First-principles data

At the r²SCAN level, In4TiMg2 (space group #139) shows a magnetization M of 0.00 μB/atom.

According to r²SCAN, tantalum diarsenide (space group #12) has an enthalpy of formation of -0.54 eV/atom.

According to r²SCAN+U, Cu5V2O10 (space group P21/c) has a G of 38 GPa and a Young's modulus of 91 GPa.

According to r²SCAN, Zr5Si3B (space group #193) has a density ρ of 5.80 g/cm3, an energy relative to competing phases of 79 meV atom⁻¹, a cohesive energy of 6.28 eV/atom and an electronic density of states at the Fermi level N(EF) of 0.61 per eV per atom.